DFT results

1. UOS (uranium(IV) oxysulfide) [P4/nmm, No. 129], phosphorus substitutional on sulfur, substituted fraction x = 1/8: optPBE-vdW total spin moment m_s of the cell 14.44 μB, largest on-site spin moment 1.887 μB
2. andalusite (Al2SiO5), chromium substitutional on aluminum (6-fold site), substituted fraction x = 1/8: PBEsol total spin moment m_s of the cell 3 μB, largest on-site spin moment 2.438 μB